crystal & case & method & remark & per-cell gain in infrared absorption intensity, given as that of one equally tall line [km/mol] \\
\hline
α-cristobalite SiO$_{2}$(101) with a single-silanol density of 4.9 nm⁻² & gain peak (mostly the antisymmetric Si-O stretch of O bonded to two Si) in the infrared difference spectrum (after less before, reacting groups only, field normal to the surface, 20 cm-1 line width) of the step O-SiMe3* + SiH2Cl2 → O-SiH2Cl* + SiMe3Cl (earlier: SiMe3(NMe2) binds at O-H and loses NMe2 as HNMe2), simulation cell of 1.6 nm² & r2SCAN+rVV10 & not checked against measurements; the product may have lower forms & 290 \\
otherwise H-terminated Si(001)-2×1 & gain peak (mostly the symmetric Si-H stretch of SiH2 bonded to Cl and Sn) in the infrared difference spectrum (after less before, reacting groups only, field normal to the surface, 20 cm-1 line width) of the step SiH2Cl2(g) → SiH2Cl* + Cl* (at the two atoms of one dimer (bare Si and bare Sn)), simulation cell of 2.4 nm² & r2SCAN+rVV10 & not checked against measurements; the product may have lower forms & 12 \\